Relaxed structures from a DFT study of these cases:
- an As vacancy with added 2 H near the interface of Al2O3 on Ga-terminated GaAs(001)
- an As vacancy near the interface of Al2O3 on Ga-terminated GaAs(001)

They can include metastable forms and reference structures, such as a clean host or a free molecule. Learned potentials proposed many of the starting structures, and made any amorphous part.

A periodic cell (Al56As47Ga56H4O95, charge -1), relaxed in r2SCAN:
258
Lattice="11.3358 0 0 0 11.3358 0 -0.0466 0.1965 31.2178" pbc="T T T"
Ga 8.663 8.701 0.16
Ga 2.576 8.823 0.237
Ga 8.162 2.751 0.262
O 1.722 4.08 0.255
Ga 5.794 5.501 0.32
Ga 0.131 11.253 0.309
Ga 5.271 0.477 0.502
Ga 2.859 2.906 0.995
As 9.816 4.295 1.372
As 1.263 7.152 1.465
As 7.065 7.262 1.472
As 4.104 10.056 1.699
As 9.898 10.058 1.73
As 1.336 1.326 1.908
As 6.97 1.464 1.874
As 4.371 4.443 1.95
Ga 8.461 5.737 2.91
Ga 11.219 2.961 2.98
Ga 2.696 5.843 3.031
Ga 11.3 8.531 3.047
Ga 5.613 8.601 2.989
Ga 8.454 0.041 3.188
Ga 5.702 2.966 3.33
Ga 2.786 11.342 3.294
As 1.331 4.341 4.426
As 9.854 7.118 4.428
As 4.17 7.223 4.442
As 9.85 1.556 4.49
As 7.005 9.948 4.504
As 4.206 1.501 4.6
As 7.141 4.43 4.559
As 1.328 9.915 4.575
Ga 11.261 0.092 5.902
Ga 2.736 2.939 5.923
Ga 11.274 5.736 5.886
Ga 5.596 5.803 5.884
Ga 8.446 8.53 5.892
Ga 5.635 0.062 5.963
Ga 8.48 2.941 5.965
Ga 2.798 8.566 5.965
As 1.34 1.493 7.332
As 7.05 1.501 7.336
As 4.192 4.357 7.291
As 1.361 7.138 7.322
As 7.015 7.17 7.338
As 9.85 9.987 7.291
As 9.894 4.337 7.355
As 4.21 9.99 7.358
Ga 2.772 0.067 8.749
Ga 8.466 0.069 8.746
Ga 5.598 2.922 8.72
Ga 2.786 5.745 8.743
Ga 8.434 5.732 8.746
Ga 11.289 8.589 8.724
Ga 11.264 2.893 8.779
Ga 5.633 8.597 8.787
As 4.194 1.493 10.127
As 1.374 4.316 10.134
As 7.031 4.297 10.146
As 9.866 7.166 10.119
As 9.857 1.468 10.195
As 4.186 7.172 10.163
As 1.353 9.995 10.165
As 7.066 10.015 10.172
Ga 2.749 2.871 11.544
Ga 5.621 5.736 11.535
Ga 11.285 5.743 11.522
Ga 5.655 0.134 11.567
Ga 8.37 2.824 11.627
Ga 2.766 8.584 11.603
Ga 8.52 8.601 11.58
Ga 11.274 11.39 11.638
As 4.167 4.298 12.896
As 9.902 4.279 12.901
As 7.026 7.185 12.903
As 4.232 10.035 12.929
As 1.362 1.518 13.038
As 1.337 7.112 13.002
As 7.032 1.408 13.125
As 9.84 10.03 13.063
Ga 8.474 5.724 14.2
Ga 2.903 0.147 14.385
Ga 5.52 2.911 14.354
Ga 2.758 5.622 14.357
Ga 5.634 8.62 14.361
Ga 0.032 8.679 14.389
Ga 11.254 2.954 14.475
Ga 8.162 11.005 14.792
H 6.692 9.527 15.121
As 7.025 4.399 15.582
As 4.185 7.093 15.612
As 9.839 1.427 15.735
As 9.891 7.068 15.726
As 1.625 9.971 15.774
As 1.381 4.327 15.943
As 4.142 1.611 15.969
Ga 8.22 2.806 16.908
Ga 0.181 0.185 16.954
Ga 5.713 5.867 16.994
H 6.569 10.429 17.083
Ga 0.207 6.031 17.289
Ga 2.895 8.281 17.251
Ga 5.711 0.343 17.352
Ga 2.383 2.686 17.559
Ga 8.515 7.587 17.572
O 6.881 1.816 17.926
O 6.718 7.338 17.869
O 1.143 7.636 17.865
H 5.018 5.025 18.106
O 1.266 1.256 18.174
O 11.086 10.45 18.417
O 8.592 3.736 18.456
O 4.213 8.433 18.615
O 4.495 11.225 18.767
O 11.204 5.101 18.872
O 9.726 7.871 18.919
Al 0.361 8.86 18.925
O 2.797 3.783 19.062
O 1.95 9.923 19.422
Al 7.427 2.465 19.516
Al 5.903 7.78 19.518
Al 0.976 11.431 19.574
Al 9.906 3.926 19.671
Al 3.679 9.699 19.784
Al 1.272 4.752 20.039
Al 4.327 3.763 20.136
O 6.239 3.799 20.1
Al 5.134 0.608 20.188
O 6.847 0.709 20.325
O 9.02 2.347 20.328
O 0.246 3.177 20.31
O 5.168 6.294 20.332
O 1.918 6.513 20.319
O 7.478 7.017 20.275
O 6.079 9.345 20.483
Al 9.042 7.693 20.57
O 0.049 8.591 20.685
O 4.331 2.085 20.777
Al 7.007 5.371 20.752
O 10.838 11.337 20.771
O 8.958 4.967 20.855
O 1.786 0.957 21.012
Al 3.557 6.641 21.021
O 8.785 9.375 21.1
O 3.735 8.433 21.164
Al 7.359 10.487 21.217
O 3.331 4.679 21.299
O 4.137 10.909 21.27
Al 9.683 1.18 21.355
Al 0.62 7.046 21.464
O 0.288 5.263 21.64
Al 10.436 9.831 21.594
Al 0.852 2.296 21.671
Al 3.299 1.13 21.887
O 9.924 7.139 22.091
O 8.544 0.261 22.232
Al 4.965 9.311 22.2
Al 9.94 5.269 22.378
O 6.736 5.273 22.519
O 10.732 1.897 22.615
O 2.155 2.793 22.8
O 6.45 10.353 22.849
O 3.558 6.532 22.936
Al 3.045 4.508 23.045
O 6 7.909 23.033
O 1.067 7.654 23.074
O 6.664 2.141 23.259
O 8.994 3.878 23.312
Al 5.396 6.222 23.349
O 10.77 9.723 23.331
O 3.97 0.867 23.506
Al 7.2 3.841 23.48
O 3.704 9.405 23.631
O 4.669 4.355 23.678
Al 7.638 0.37 23.756
Al 10.648 7.607 23.842
Al 2.672 7.899 23.801
Al 9.819 2.491 24.011
O 10.632 5.81 24.026
Al 7.095 8.907 24.069
O 1.486 0.722 24.262
Al 5.332 1.663 24.282
Al 0.376 10.704 24.483
Al 3.076 10.894 24.501
Al 1.542 2.602 24.609
O 2.052 4.461 24.56
O 8.232 10.207 24.562
O 8.781 7.823 24.683
O 8.751 1.412 24.842
O 11.158 3.098 24.961
O 5.307 6.306 25.103
O 1.745 9.744 25.079
O 6.409 0.52 25.212
O 6.844 4.242 25.153
Al 10.879 4.815 25.405
Al 5.039 4.469 25.457
O 2.34 7.205 25.492
Al 9.471 9.402 25.491
O 4.713 2.659 25.57
O 11.018 8.175 25.584
O 6.107 8.98 25.631
O 10.588 10.802 25.822
Al 2.255 5.478 26.021
O 3.979 11.403 25.977
Al 1.331 8.478 26.246
O 9.405 5.143 26.34
Al 7.787 1.171 26.418
O 2.034 2.321 26.373
Al 5.868 7.359 26.358
Al 5.646 10.546 26.385
Al 8.977 7.122 26.496
Al 3.707 1.744 26.625
Al 7.626 4.59 26.708
O 3.754 4.88 26.667
O 0.637 5.244 26.741
O 7.356 6.527 26.828
O 7.927 2.799 27.043
O 8.876 8.932 27.095
O 6.686 0.174 27.614
O 4.621 7.249 27.596
Al 10.536 11.101 27.551
O 9.079 0.704 27.805
Al 0.866 2.311 27.77
O 6.053 4.546 27.777
O 2.091 9.016 27.776
O 4.838 9.848 27.867
O 0.704 0.565 28.011
O 10.679 3.173 27.989
O 9.957 6.934 27.993
Al 10.406 5.19 28.099
O 4.352 1.692 28.242
Al 4.509 5.555 28.271
Al 9.02 2.661 28.43
Al 3.752 8.548 28.404
O 11.009 9.712 28.504
O 8.633 4.527 28.747
Al 9.656 8.563 28.763
Al 4.824 11.324 28.79
Al 1.421 10.36 28.917
O 1.861 2.848 29.12
O 3.045 5.39 29.145
Al 7.694 11.467 29.22
Al 6.953 4.865 29.278
O 3.016 11.3 29.299
Al 3.131 1.728 29.55
O 0.105 5.356 29.58
O 5.692 6.042 29.724
O 8.426 9.851 29.708
Al 1.715 4.583 29.802
O 8.288 1.856 29.877
O 3.536 8.482 30.083
O 6.014 11.458 30.09
H 10.782 0.953 30.384
O 9.785 7.734 30.463
O 1.172 10.136 30.698
O 6.894 4.217 30.908
O 3.942 1.976 31.066
Ga 10.858 6.269 31.138

A periodic cell (Al56As47Ga56H4O95, charge -1), relaxed in r2SCAN:
258
Lattice="11.3358 0 0 0 11.3358 0 -0.0466 0.1965 31.2178" pbc="T T T"
Ga 8.662 8.71 0.16
Ga 2.579 8.837 0.235
Ga 8.165 2.754 0.267
O 1.719 4.087 0.251
Ga 5.797 5.518 0.328
Ga 0.132 11.268 0.314
Ga 5.268 0.486 0.487
Ga 2.861 2.914 0.984
As 9.813 4.31 1.386
As 1.259 7.17 1.472
As 7.061 7.285 1.488
As 4.101 10.077 1.707
As 9.888 10.077 1.735
As 1.333 1.348 1.917
As 6.958 1.477 1.877
As 4.362 4.459 1.951
Ga 8.458 5.76 2.923
Ga 11.218 2.985 2.995
Ga 2.69 5.862 3.04
Ga 5.608 8.63 3.009
Ga 11.292 8.553 3.052
Ga 8.443 0.062 3.198
Ga 2.78 0.031 3.303
Ga 5.694 2.988 3.334
As 9.845 7.149 4.448
As 9.836 1.583 4.503
As 1.321 4.373 4.451
As 4.157 7.253 4.456
As 6.993 9.986 4.539
As 4.194 1.533 4.617
As 7.127 4.458 4.569
As 1.314 9.944 4.585
Ga 11.245 0.121 5.914
Ga 2.729 2.974 5.947
Ga 5.586 5.838 5.896
Ga 11.263 5.774 5.914
Ga 8.441 8.564 5.92
Ga 5.614 0.108 5.998
Ga 8.467 2.974 5.977
Ga 2.78 8.597 5.979
As 1.319 1.525 7.346
As 4.176 4.414 7.316
As 9.845 10.027 7.328
As 7.026 1.565 7.372
As 9.87 4.374 7.377
As 1.346 7.185 7.358
As 6.998 7.206 7.361
As 4.182 10.023 7.383
Ga 2.738 0.101 8.774
Ga 8.438 0.113 8.762
Ga 11.254 2.937 8.79
Ga 5.582 3.007 8.765
Ga 2.78 5.804 8.784
Ga 8.416 5.776 8.776
Ga 5.611 8.633 8.813
Ga 11.278 8.63 8.779
As 4.155 1.556 10.121
As 1.353 4.369 10.148
As 9.828 1.521 10.202
As 6.987 4.409 10.227
As 4.18 7.226 10.225
As 9.839 7.2 10.158
As 1.354 10.027 10.241
As 7.04 10.057 10.19
Ga 5.594 0.185 11.538
Ga 11.233 0.107 11.648
Ga 2.731 2.936 11.553
Ga 8.382 2.931 11.619
Ga 11.282 5.789 11.559
Ga 8.448 8.602 11.611
Ga 5.61 5.876 11.7
Ga 2.792 8.62 11.716
As 4.137 4.332 12.947
As 9.854 4.367 12.941
As 6.97 1.514 13.048
As 1.295 1.591 13.01
As 4.246 10.16 13.018
As 1.329 7.134 13.055
As 6.965 7.4 13.125
As 9.844 9.999 13.051
Ga 8.461 5.856 14.253
Ga 2.79 0.239 14.374
Ga 5.497 2.95 14.408
Ga 2.734 5.634 14.446
Ga 8.036 11.037 14.444
Ga 11.142 2.922 14.455
Ga 11.309 8.619 14.48
Ga 5.887 9.336 14.723
As 4.249 7.178 15.531
As 7.019 4.461 15.588
As 9.716 1.3 15.712
As 9.799 7.15 15.838
As 1.627 9.96 15.775
As 4.084 1.633 16.025
As 1.249 4.295 15.961
Ga 8.321 2.918 16.839
Ga 4.856 10.626 16.766
Ga 0.139 0.115 16.952
Ga 5.713 5.952 17.016
Ga 0.059 6.016 17.326
Ga 2.856 8.039 17.265
H 6.082 1.828 17.42
Ga 2.283 2.681 17.566
Ga 8.443 8.191 17.581
H 8.079 9.707 17.611
O 6.951 1.9 17.85
O 6.721 7.344 17.886
O 1.098 7.569 17.872
H 5 5.029 18.079
O 1.201 1.217 18.171
O 11.047 10.407 18.423
O 8.67 3.653 18.466
O 4.133 8.221 18.645
O 4.472 10.862 18.585
O 11.196 5.04 18.902
O 9.82 7.851 18.909
Al 0.226 8.769 18.916
O 2.756 3.754 19.062
O 1.906 9.858 19.422
Al 7.457 2.433 19.529
Al 5.982 7.694 19.529
Al 0.957 11.364 19.57
Al 9.936 3.871 19.714
Al 3.593 9.508 19.769
Al 5.189 0.396 19.895
Al 1.27 4.691 20.041
Al 4.346 3.671 20.073
O 6.267 3.745 20.087
O 6.878 0.617 20.181
O 0.257 3.109 20.343
O 1.953 6.425 20.333
O 7.542 6.96 20.281
O 9.024 2.298 20.36
O 5.24 6.241 20.372
O 4.371 1.912 20.483
Al 9.103 7.645 20.542
O 6.123 9.267 20.462
O 0.084 8.541 20.715
Al 7.03 5.33 20.763
O 10.862 11.291 20.793
O 8.973 4.9 20.879
O 1.823 0.904 21.009
Al 3.602 6.544 21.009
O 8.82 9.329 21.09
O 4.197 10.795 21.108
O 3.74 8.34 21.179
Al 7.388 10.435 21.182
O 3.432 4.585 21.293
Al 9.704 1.132 21.374
Al 0.657 6.993 21.472
O 0.299 5.219 21.647
Al 10.464 9.775 21.605
Al 3.427 0.976 21.697
Al 0.886 2.229 21.704
O 9.939 7.096 22.097
O 8.521 0.232 22.204
Al 5.002 9.241 22.157
Al 9.953 5.235 22.391
O 6.763 5.23 22.531
O 10.746 1.833 22.642
O 2.107 2.842 22.824
O 6.455 10.306 22.814
O 3.559 6.468 22.927
Al 3.051 4.475 23.041
O 6.009 7.86 23.027
O 1.082 7.615 23.081
O 6.665 2.112 23.237
O 9.01 3.844 23.334
Al 5.408 6.168 23.34
O 10.776 9.7 23.345
O 3.989 0.83 23.373
Al 7.217 3.803 23.492
O 3.711 9.384 23.578
Al 7.633 0.342 23.737
O 4.683 4.323 23.671
Al 10.664 7.573 23.843
Al 2.696 7.863 23.78
Al 9.836 2.46 24.026
O 10.645 5.782 24.038
Al 7.102 8.874 24.053
Al 5.312 1.629 24.234
O 1.507 0.714 24.254
Al 3.076 10.883 24.429
O 8.233 10.182 24.544
Al 0.389 10.7 24.48
Al 1.549 2.609 24.606
O 2.077 4.46 24.587
O 8.791 7.801 24.683
O 8.745 1.385 24.837
O 11.163 3.079 24.983
O 5.304 6.276 25.096
O 1.761 9.732 25.052
O 6.402 0.5 25.185
O 6.838 4.205 25.164
Al 5.03 4.437 25.445
Al 10.888 4.796 25.422
O 4.684 2.625 25.523
O 2.368 7.197 25.491
Al 9.484 9.387 25.472
O 11.031 8.157 25.583
O 6.105 8.958 25.612
O 10.598 10.792 25.819
O 3.981 11.393 25.904
Al 2.271 5.473 26.037
Al 1.349 8.472 26.224
Al 5.863 7.339 26.343
Al 7.779 1.161 26.407
O 2.029 2.304 26.373
O 9.409 5.129 26.352
Al 5.639 10.53 26.351
Al 8.977 7.113 26.495
Al 3.695 1.714 26.595
Al 7.623 4.577 26.711
O 3.771 4.858 26.681
O 0.646 5.237 26.756
O 7.354 6.514 26.819
O 7.932 2.786 27.046
O 8.886 8.929 27.084
Al 10.532 11.088 27.548
O 4.625 7.241 27.595
O 6.676 11.498 27.596
O 9.07 0.688 27.809
Al 0.865 2.304 27.767
O 6.066 4.534 27.801
O 2.085 9.013 27.767
O 4.819 9.849 27.834
O 0.697 0.56 28.016
O 10.679 3.165 27.998
O 9.944 6.927 28.002
Al 10.404 5.185 28.106
O 4.348 1.675 28.21
Al 4.522 5.546 28.276
Al 9.021 2.654 28.435
Al 3.746 8.543 28.391
O 11.005 9.709 28.517
O 8.642 4.517 28.764
Al 9.653 8.558 28.759
Al 4.829 11.316 28.768
Al 1.418 10.359 28.916
O 1.865 2.849 29.114
O 3.056 5.392 29.153
Al 7.695 11.462 29.206
Al 6.966 4.87 29.293
O 3.019 11.299 29.292
Al 3.138 1.727 29.529
O 0.108 5.361 29.584
O 5.706 6.052 29.732
O 8.418 9.845 29.705
Al 1.718 4.585 29.796
O 8.286 1.853 29.883
O 3.533 8.498 30.075
O 6.01 11.458 30.078
H 10.783 0.972 30.393
O 9.783 7.737 30.471
O 1.174 10.152 30.704
O 6.901 4.231 30.927
O 3.942 1.986 31.05
Ga 10.86 6.274 31.14

A periodic cell (Al56As47Ga56H4O95, charge -1), relaxed in r2SCAN:
258
Lattice="11.3358 0 0 0 11.3358 0 -0.0466 0.1965 31.2178" pbc="T T T"
Ga 8.659 8.703 0.165
Ga 2.561 8.825 0.231
Ga 8.158 2.747 0.261
O 1.726 4.088 0.255
Ga 5.789 5.506 0.334
Ga 0.126 11.261 0.311
Ga 5.264 0.475 0.492
Ga 2.863 2.909 0.986
As 9.817 4.289 1.373
As 1.263 7.149 1.464
As 7.071 7.261 1.479
As 4.104 10.051 1.69
As 9.902 10.057 1.73
As 1.345 1.327 1.905
As 6.97 1.454 1.867
As 4.373 4.438 1.956
Ga 8.471 5.735 2.914
Ga 11.23 2.962 2.98
Ga 2.702 5.844 3.033
Ga 11.308 8.533 3.045
Ga 5.619 8.603 2.989
Ga 8.461 0.04 3.188
Ga 5.713 2.961 3.327
Ga 2.797 11.342 3.29
As 1.345 4.34 4.428
As 9.869 7.116 4.428
As 4.184 7.22 4.441
As 9.864 1.554 4.487
As 7.018 9.946 4.504
As 4.222 1.497 4.599
As 7.154 4.424 4.557
As 1.342 9.914 4.571
Ga 11.279 0.092 5.899
Ga 2.76 2.943 5.922
Ga 11.297 5.742 5.889
Ga 5.614 5.799 5.884
Ga 8.466 8.53 5.892
Ga 5.654 0.062 5.963
Ga 8.5 2.94 5.963
Ga 2.816 8.567 5.962
As 1.369 1.491 7.323
As 7.074 1.5 7.335
As 9.917 4.34 7.348
As 4.218 4.358 7.298
As 1.392 7.138 7.328
As 7.036 7.167 7.334
As 9.879 9.982 7.291
As 4.233 9.986 7.354
Ga 2.804 0.069 8.744
Ga 8.491 0.062 8.737
Ga 5.629 2.921 8.727
Ga 8.464 5.738 8.74
Ga -0.009 8.592 8.732
Ga 11.306 2.907 8.76
Ga 2.83 5.76 8.758
Ga 5.652 8.587 8.789
As 4.23 1.481 10.129
As 1.414 4.32 10.128
As 7.048 4.324 10.145
As 9.901 7.162 10.116
As 9.9 1.471 10.161
As 4.224 7.181 10.197
As 1.42 9.982 10.171
As 7.096 10.002 10.161
Ga 2.799 2.88 11.535
Ga 0 5.753 11.519
Ga 0.026 0.085 11.577
Ga 8.441 2.877 11.556
Ga 5.686 5.787 11.598
Ga 8.505 8.55 11.572
Ga 5.644 11.399 11.566
Ga 2.862 8.62 11.681
As 4.192 4.311 12.898
As 9.949 4.276 12.887
As 1.416 1.512 13.024
As 7.038 1.484 13.001
As 1.369 7.117 13.016
As 7.047 7.249 13.009
As 9.953 9.993 12.952
As 4.381 9.976 13.063
Ga 8.538 5.747 14.171
Ga 2.974 0.139 14.353
Ga 5.541 2.922 14.359
Ga 11.266 2.909 14.439
Ga 2.731 5.574 14.389
Ga 0.062 8.668 14.427
Ga 8.455 11.313 14.365
Ga 5.99 8.832 14.836
H 7.488 10.23 15.027
As 7.087 4.391 15.539
As 4.235 7.004 15.56
As 9.88 1.389 15.792
As 9.89 7.077 15.769
As 1.711 9.947 15.752
As 1.307 4.294 15.945
As 4.16 1.626 15.96
Ga 8.246 2.827 16.895
Ga 0.284 0.12 16.964
Ga 5.629 5.685 16.989
H 6.709 10.528 17.003
Ga 2.982 8.164 17.187
Ga 5.781 0.383 17.302
Ga 0.196 6.049 17.349
Ga 2.393 2.739 17.557
Ga 8.37 7.407 17.57
O 6.923 1.854 17.912
O 1.214 7.639 17.866
H 5.024 4.651 18.003
O 6.603 7.077 17.96
O 1.295 1.27 18.177
O 8.688 3.728 18.439
O 11.225 10.399 18.445
O 4.244 8.425 18.577
O 4.587 11.268 18.72
O 11.258 5.091 18.915
O 2.793 3.888 19.003
O 9.456 7.589 18.976
Al 0.706 8.917 18.998
Al 7.478 2.466 19.506
Al 5.751 7.628 19.535
O 2.099 9.996 19.485
Al 1.023 0.131 19.601
Al 9.985 3.916 19.67
Al 3.868 9.761 19.736
Al 5.136 0.768 20.127
O 6.338 3.802 20.106
Al 4.337 4.056 20.08
Al 1.346 4.75 20.109
O 4.829 6.051 20.173
O 6.853 0.743 20.3
O 9.054 2.356 20.339
O 0.274 3.173 20.346
O 1.808 6.611 20.311
O 6.027 9.32 20.418
O 7.235 6.929 20.465
Al 8.838 7.631 20.602
O 0.032 8.606 20.625
O 4.316 2.235 20.723
Al 7.181 5.213 20.83
O 10.835 11.337 20.761
O 8.997 4.949 20.875
O 1.795 0.977 21.042
Al 3.406 6.687 21.036
O 3.804 8.429 21.107
O 8.718 9.35 21.062
Al 7.304 10.485 21.165
O 4.204 10.999 21.213
O 3.024 4.662 21.282
Al 9.676 1.164 21.363
Al 0.498 7.055 21.449
Al 10.384 9.805 21.526
Al 0.839 2.289 21.714
O 0.269 5.261 21.686
Al 3.342 1.197 21.837
O 9.877 7.141 22.072
O 8.515 0.243 22.208
Al 4.963 9.306 22.193
Al 9.949 5.258 22.416
O 6.704 5.217 22.545
O 10.71 1.872 22.639
O 6.432 10.331 22.823
O 2.103 2.792 22.866
O 3.493 6.567 22.914
Al 2.913 4.52 23.049
O 5.972 7.888 23.024
O 1.005 7.662 23.056
O 6.63 2.123 23.256
O 8.974 3.865 23.328
Al 5.338 6.206 23.327
O 10.714 9.712 23.285
O 3.936 0.872 23.473
Al 7.185 3.804 23.513
O 4.566 4.388 23.629
O 3.668 9.418 23.577
Al 7.609 0.35 23.735
Al 10.602 7.627 23.835
Al 2.6 7.933 23.805
Al 9.796 2.473 24.027
O 10.586 5.829 24.048
Al 7.074 8.882 24.061
O 1.445 0.703 24.286
Al 5.294 1.637 24.273
Al 0.329 10.679 24.445
Al 3.032 10.902 24.455
Al 1.498 2.591 24.636
O 1.968 4.482 24.591
O 8.194 10.199 24.561
O 8.734 7.819 24.676
O 8.711 1.396 24.834
O 11.116 3.091 24.987
O 1.711 9.697 25.008
O 5.258 6.295 25.081
O 6.372 0.506 25.201
O 6.772 4.216 25.162
Al 4.962 4.465 25.409
Al 10.851 4.817 25.417
O 4.643 2.656 25.526
O 2.296 7.205 25.495
Al 9.426 9.395 25.5
O 10.971 8.181 25.578
O 6.067 8.966 25.612
O 10.563 10.786 25.808
O 3.938 11.394 25.942
Al 2.213 5.487 26.049
Al 1.287 8.482 26.236
O 9.36 5.133 26.338
Al 5.824 7.345 26.337
Al 7.755 1.156 26.412
O 1.999 2.317 26.386
Al 5.609 10.533 26.365
Al 8.932 7.104 26.497
Al 3.671 1.73 26.608
Al 7.572 4.576 26.711
O 3.725 4.875 26.66
O 0.591 5.253 26.767
O 7.308 6.511 26.811
O 7.897 2.787 27.036
O 8.832 8.918 27.096
Al 10.513 11.094 27.539
O 4.592 7.24 27.588
O 6.656 11.495 27.602
O 9.05 0.689 27.793
Al 0.837 2.304 27.785
O 6.027 4.53 27.804
O 2.061 9.028 27.752
O 4.802 9.845 27.846
O 0.675 0.558 28.012
O 10.65 3.165 27.996
O 9.912 6.925 27.995
Al 10.375 5.185 28.107
O 4.33 1.683 28.218
Al 4.49 5.547 28.271
Al 8.99 2.658 28.426
Al 3.718 8.543 28.384
O 10.983 9.701 28.49
O 8.607 4.518 28.751
Al 9.627 8.556 28.762
Al 4.806 11.317 28.775
Al 1.398 10.359 28.913
O 1.841 2.843 29.126
O 3.01 5.395 29.121
Al 7.674 11.457 29.211
Al 6.932 4.861 29.294
O 2.996 11.301 29.29
Al 3.12 1.726 29.54
O 0.081 5.351 29.585
O 5.668 6.039 29.736
O 8.408 9.845 29.708
Al 1.694 4.583 29.8
O 8.266 1.848 29.871
O 3.5 8.485 30.062
O 5.995 11.45 30.077
H 10.775 0.967 30.391
O 9.776 7.734 30.464
O 1.152 10.136 30.692
O 6.889 4.221 30.924
O 3.942 1.979 31.05
Ga 10.847 6.27 31.144
